DFT results

silicon carbide (SiC) (space group P63mc, hexagonal), 4H, (11-22)[11-2-3] shear, all other stress components relaxed by r²SCAN (remark: on a coarse k-mesh that may miss the band edges) => band gap at the r2SCAN maximum stress 0.00 eV
gas-phase dissociative electron attachment e⁻ + AlMe2Et → AlMeEt⁻ + CH3 by ωB97M-V//ωB97X-D3(BJ) (remark: not checked against measurements) => thermochemical onset at 0 K 2.64 eV
the reaction CH2CH* + O* → C2H2* + OH* on Rh(111) by harmonic transition-state theory on RPBE//rev-vdW-DF2 (remark: a lower path, on which other bonds change too, may exist) => log10 k_fwd (s⁻¹ per site, unit coverages) at 200 °C 1.1, log10 k_fwd (s⁻¹ per site, unit coverages) at 300 °C 3.2, log10 k_fwd (s⁻¹ per site, unit coverages) at 400 °C 4.7, log10 of the backward rate constant in site⁻¹ s⁻¹ at 300 °C and unit coverages 2.5
clean anatase TiO2(101) with adsorbed SiH4, undissociated, 0.86 molecules/nm² by RPBE-D3//r2SCAN+rVV10 (remark: not checked against measurements) => energy of adsorption, negative when adsorption is favorable -0.30 eV
pseudomorphic Zr on bare cubic TaN(100) by RPBE (remark: the same calculation in r2SCAN+rVV10 missed its lab check on wetting; depends on the slab's thickness, as the crystal is unstable; a soft, vacancy-free slab, unlike the real crystal; the slab's layers can slide, which moves energies by 0.2 eV) => energy per atom to add ML 1, referenced to strain-free bulk metal (negative if wetting) -0.38 eV, energy per atom to add ML 2, referenced to strain-free bulk metal 0.23 eV, change in surface energy on adding the first monolayer, relative to the bulk metal -0.64 J/m², adsorption energy per atom of the first monolayer, free-atom reference (positive = exothermic) 6.04 eV
reaction W((CH3)3CN)2(N(CH3)2)* → W((CH3)3CN)(N(CH3)2)* + (CH3)3CN* on Si-terminated tetragonal WSi2(112) by rev-vdW-DF2 (remark: this method puts whole depositions too far uphill) => reaction energy for separately adsorbed reactants and products -0.64 eV
gaseous RuH3, name: ruthenium trihydride by binary-encounter-Bethe (BEB) theory on Hartree-Fock orbitals with an ωB97M-V threshold (remark: not checked against measurements; Hartree-Fock's electronic state may differ from DFT's) => maximum total ionisation cross section by electron impact 7.11 Å², electron energy at which the ionization cross section peaks 68 eV
wurtzite-type Al0.83Sc0.17N with lutetium substituted on 16.7% of the cation sites, stress-free, Al32Sc8Lu8N48 SQS supercell, one configuration, monodomain by r²SCAN (remark: not checked against measurements) => e33 2.20 C/m², e31 -0.69 C/m², e15 -0.27 C/m², thin-film piezoelectric stress constant e31,f (clamped) -1.93 C/m²
SiO2 on diamond(111), C atom (bonded to 1 H at 1.08 Å and 3 C at 1.52 to 1.53 Å; 0.8 Å into the diamond from the interface) in a stack by HSE06 (remark: one small model of the interface) => q_IAO(C) in the ground state -0.16 e
SiBr3CH3 adsorbed on Si-terminated TiSi(210) (axes b < c < a) by detailed balance with unit sticking on rev-vdW-DF2 (remark: this method missed its lab check on binding energies) => log10 of the rate constant for desorption in s⁻¹ at 200 °C 9.1, log10 of the rate constant for desorption in s⁻¹ at 300 °C 10.3, log10 of the rate constant for desorption in s⁻¹ at 400 °C 11.2
H at the Σ17 (530)[001] symmetric tilt boundary in bcc Mo, Γ = 1/0.87 atoms/nm² by r²SCAN (remark: this method missed its lab check) => energy change on moving the solute from an interstitial site in bulk Mo to the most stable segregation site -0.81 eV
bare CoSi2(111), ending in a Si-Co-Si trilayer, O atom (bonded to H and C, and to Si of the surface) of intact adsorbed iPrOH, coverage 0.91 per nm² by PBEsol ΔSCF on r2SCAN+rVV10 geometries (remark: not checked against measurements) => core-level O 1s binding-energy shift (relative to O bonded to H and C in gaseous iPrOH, after adding the adsorbate-free surface's work function) 0.66 eV
gaseous FeBr(CO)3⁺, quintet, cation of: bromotricarbonyliron by ωB97X-D3(BJ) => ZPVE 0.621 eV, lowest vibrational frequency in the harmonic approximation 37 cm-1, ω_max (harmonic) 2342 cm-1
second TS in the aqueous Ge-O bond-breaking reaction between HBr and the Ge(OH)3-OGe(OH)3 cluster model of GeO2, 3 further explicit waters, etchant at 1 mol/L, its parts already together, associative path; at this point: H transfer by B3LYP-D4/C-PCM => Ge-O bond distance (bond to the leaving group) 1.910 Å, abs(ν_imag) 505 cm-1
orthorhombic-phase (100) Hf0.5Zr0.5O2 on top of a-SiO2, Zr atom (bonded to 7 O at 2.03 to 2.26 Å; 6.3 Å into the orthorhombic Hf0.5Zr0.5O2 from the interface) in a stack by r2SCAN ΔSCF on HSE06 geometries (remark: atoms' shifts narrowly missed their lab check; one small model of the interface; the alloy is an ordered stand-in) => ΔBE(Zr 3d) vs. the o-Hf0.5Zr0.5O2 interior mean 0.07 eV
non-crystalline In–Ga–Zn oxide with [In]:[Ga]:[Zn] = 4:1:1, In atom (bonded to 5 O; 3.63 Å from the defect) at an O vacancy (charge 0; the missing O was bonded to 4 In; nearest metals In at 1.7 Å, In at 1.9 Å, In at 2.4 Å, In at 2.7 Å and In at 3.5 Å) by HSE06 on r2SCAN geometries (remark: such values missed their lab check, which had only other elements; a learned potential made the glass) => C_Q (e²qQ/h) of ¹¹⁵In 344 MHz
HfO2 (space group Pca21), C on O's site next to interstitial H, in its lowest form at each charge by HSE06 (remark: not checked against measurements) => formation energy change ΔE_form at the VBM for defect charge -3 and a -1.5% hydrostatic change in cell volume 252 meV, formation energy change ΔE_form at the VBM for defect charge -3 and a +1.5% hydrostatic change in cell volume -243 meV, E_form(ε_biax = -2%) − E_form(ε_biax = 0), (001) plane, q = -3, EF = EV 179 meV, E_form(ε_biax = +2%) − E_form(ε_biax = 0), (001) plane, q = -3, EF = EV -317 meV, strain-induced shift in formation energy for charge state q = -3 with EF at the valence band maximum, uniaxial stress along [100], ε = -1% -22 meV, strain-induced shift in formation energy for charge state q = -3 with EF at the valence band maximum, uniaxial stress along [100], ε = +1% 13 meV
clean (110) facet of W, reaction Hf(MeCp)2Me(OMe) → C14H19HfO* + H* (by C-H scission; Hf(MeCp)2Me(OMe) = methoxo(methyl)bis(methylcyclopentadienyl)hafnium), 1.13 nm² supercell by optB88-vdW//r2SCAN+rVV10 (remark: not checked against measurements) => reaction energy before product desorption, relative to the separated reactants -3.14 eV
transfer of the CF3C(O)CC(CF3)O ligand from adsorbed Ru(CF3C(O)CC(CF3)O) to the Ru(0001) surface, giving Ru* and CF3C(O)CC(CF3)O* by RPBE//rev-vdW-DF2 (remark: this method puts whole depositions too far uphill) => reaction energy for separately adsorbed reactants and products -0.02 eV
gas-phase dissociation GeH(OMe)⁻ → GeH + OCH3⁻ by ωB97M-V//ωB97X-D3(BJ) (remark: not checked against measurements) => dissociation energy at 0 K 2.83 eV
first intermediate in the aqueous cleavage of the Al-O bond of Al(OH)2(H2O)-OSi(OH)3 (a cluster model of a silicate of Al) by HF2⁻, 3 further explicit waters, etchant at 1 mol/L, a path on which the metal first binds the new group; at this point: with the bond whole and a new group other than water on the metal by B3LYP-D4/C-PCM => Al-O bond distance (bond to the leaving group) 1.720 Å, length of the new Al-F bond 1.705 Å, angle between the newly bound group and the leaving group at the reaction center 110 degrees
S-site-doped 2H-WS2 (P63/mmc) with an atomic ratio P/(S + P) of 1% (3.7×10²⁰ cm⁻³), layered bulk, periodic dopants (q = 0), undoped r2SCAN+rVV10 cell, w/o SOC by r2SCAN on r2SCAN+rVV10 geometries (remark: not checked against measurements) => energy of the VBM above the Fermi level for the undoped host at the same hole concentration, assuming rigid bands 0.268 eV, DOS(EF) of the pristine host under equivalent rigid-band hole doping 2.1e+21 per eV per cm³
the aqueous cleavage of the Si-N bond of Si(NH2)2F-NHSiH3 (a cluster model of silicon nitride) by HF2⁻, 4 further explicit waters, etchant at 1 mol/L, associative path by LC-ωPBE-D3(BJ)/SMD//B3LYP-D4 (remark: this method missed its lab check) => relative Gibbs energy of the post-reaction complex (25 °C, separated reactants as zero) -50.9 kJ mol⁻¹
wurtzite aluminum nitride, Si incorporated on the N sublattice, N↑ − N↓ equivalent to 1 μB at q = +4 and 2 μB at q = +3 by r²SCAN (remark: it has rearranged away from the named sites; one charge is never the lowest (negative U); a lower electronic state was found; an unsure charge correction; one vibration describes it poorly; such values missed their lab check) => Huang–Rhys factor for lattice relaxation after the charge-state change +3 → +4, evaluated in charge state +4 23, effective phonon frequency ħΩ for charge state +4 in the +4/+3 configuration coordinate diagram 41 meV, Huang–Rhys factor for lattice relaxation after the charge-state change +4 → +3, evaluated in charge state +3 54, effective phonon frequency ħΩ for charge state +3 in the +4/+3 configuration coordinate diagram 34 meV, full width at half maximum of the emission band at 0 K for electron capture at charge +4 0.48 eV